Computed values

With ωB97M-V with measured sublimation enthalpies, we obtain for the reaction Rh(hfac)(CO)2(g) + 7/8 O2(g) → Rh(s) + 5/4 CF4(g) + 23/4 CO(g) + HF(g) (hfac: hexafluoroacetylacetonate) (remark: this method missed its lab check) a ΔH(298 K) of reaction of -2.26 eV.
Calculations on a bilayer of GaSe-type GaInS2 (S-In-Ga-S from the bottom) on SnSe2 in AbC CaaC stacking (stacking sequence read from the bottom up, capital letters denote anions, lattice-matched by strain) with optB86b-vdW (remark: not checked against measurements) yield a dipole potential step (upper vacuum relative to lower vacuum) of 291.7 mV.
Calculations on the first intermediate in the aqueous cleavage of the Si-O bond of SiF2-O in the ring SiF2O(SiH2O)3 (a cluster model of SiO2) by H3PO4 (3 further explicit waters, etchant at 1 mol/L, associative path; at this point: adduct) with B3LYP-D4/C-PCM yield a Si–O(leaving group) distance of 1.640 angstrom.
Calculations on the Al_Y-N_O complex in bixbyite Y₂O₃ (charge +2, spin 1/2, on the Y site with 6 O at a mean 2.28 Å, about C1 symmetry, nucleus: Y with 6 O at 2.19 to 2.44 Å, 3.35 Å from the atom with the most spin) with DD-PBE0 on HSE06 geometries yield a local spin population from Voronoi analysis of 0.006 electrons.
Calculations on an O atom (neighbours Ga at 1.79 Å (which has 3 O), Ga at 1.87 Å (4 O), Zn at 2.01 Å (4 O); 3.62 Å from the defect) at an O vacancy (charge +2; the missing O was bonded to 1 In, 1 Ga and 1 Zn; nearest metals In at 2.1 Å, Zn at 2.3 Å, Ga at 2.6 Å, Ga at 3.7 Å and Ga at 3.9 Å) in amorphous mixed oxide of indium, gallium and zinc in the atomic proportions 1:2:1 with r2SCAN (remark: such values missed their lab check; a learned potential made the glass) yield an electric quadrupole coupling constant C_Q of the O-17 nucleus of 5.58 MHz and a ηQ of 0.77.
With HSE06, we obtain for a vacancy on the Ga site near the interface of SiO₂ and GaN (1-100) (6.3 Å from interface 1 on the GaN side, site with 4 N neighbors) (remark: one site in one model; the defect moves or rebonds away from this site) a total spin magnetic moment (q = +2) of 1 μ_B, a nearest N–N spacing across the vacancy for q = +2 of 1.42 angstrom and a highest Hirshfeld atomic spin density, on N, q = +2 of 0.42 μ_B.
Calculations on an O atom (bonded to 3 Ga; 2.94 Å from the defect) at interstitial H (charge -1; as a hydroxyl; nearest metals Zn at 2.2 Å, Zn at 2.4 Å, Ga at 2.5 Å, Ga at 3.0 Å and Ga at 3.0 Å) in gallium zinc oxide (amorphous, 1 Ga per 1 Zn) with HSE06 on r2SCAN geometries (remark: such values missed their lab check; a learned potential made the glass; metals trap two of the electrons; includes a lasting rearrangement of the glass) yield an electric quadrupole coupling constant C_Q of the O-17 nucleus of 6.27 MHz.
With r2SCAN, we obtain for a free-standing 5.1 nm thick (0001) film of Ti [P6₃/mmc] (22-monolayer film, J ∥ [11-20], 300 K) (remark: not checked against measurements; magnetic here, unlike the bulk, perhaps spuriously; functionals differ widely on its moments) a ballistic conductance per width G/W at -0.2 eV relative to the Fermi level of 34.7 G₀/nm, a ballistic conductance per width G/W at -0.1 eV relative to the Fermi level of 35.8 G₀/nm, a ballistic conductance per width G/W at +0.1 eV relative to the Fermi level of 45.0 G₀/nm and a ballistic conductance per width G/W at +0.2 eV relative to the Fermi level of 58.4 G₀/nm.
Calculations on P-AlSe/PtSe₂ with GaSe-type AlSe above PtSe₂, AbC AbbA stacking (stacking sequence read from the bottom up, capital letters denote anions, lattice-matched by strain) with rev-vdW-DF2 (remark: not checked against measurements) yield a dipole potential step (upper vacuum relative to lower vacuum) of 282.9 mV, an ω_shear (rigid layers) of 16.6 cm^-1 and an ω_LBM (rigid layers) of 25.8 cm^-1.
With RPBE on rescaled r2SCAN geometries, we obtain for a free-standing 1.85 nm thick (111) film of ScAl [Pm-3m] (19 atomic layers, symmetric Al termination) (remark: not checked against measurements) a formation energy per atom relative to the bulk compound at 0 K (chemical potential of excess atoms taken from aluminum metal) of 0.178 eV per atom and an excess energy per unit nominal surface area at 0 K with metallic aluminum as the reference for surplus atoms of 1.34 J/m2.
With LDA, we obtain for parallel AbC BcA-stacked bilayer ZnBr₂ (CdI₂-type) (stacking notation starts at the bottom, capitals mark anions) (remark: not checked against measurements) an absolute VBM position (referenced to the vacuum above) of -6.991 eV and a CBM vs. vacuum (top surface) of -3.864 eV.
Calculations on an ordered alloy with Ti on 1 of 16 Ge sites in Ge [Fd-3m] (neutral Ge15Ti cell of symmetry F-43m, in shear on (111) along [11-2], other stresses relaxed) with r2SCAN yield an ε⊥ (normal to the slip plane) at shear strain γ = 21% of 0.2 %, an ε⊥ (normal to the slip plane) at shear strain γ = 24.5% of 0.1 % and an ε⊥ (normal to the slip plane) at shear strain γ = 26.2% of 0.1 %.